First-principles data

When a Ge dangling bond (backed by two Ge and one Si) with added SH near the interface of SiO2 on relaxed Si0.25Ge0.75(001) (0.5 Å into the Si0.25Ge0.75 from interface 2) is calculated with TASK (remark: one site in one model; shallow levels aren't counted; a lower structure may be missing; its depth differs with its charge), the defect charge q stable over the whole Si0.25Ge0.75 bandgap is 0.00 e.